- CdZn$_2$S$_3$ in P3m1, #156, under an applied pressure of 1.5 GPa: PET-OMat-S (machine-learned potential) (remark: without LO-TO splitting) top zone-centre optical mode 334 cm⁻¹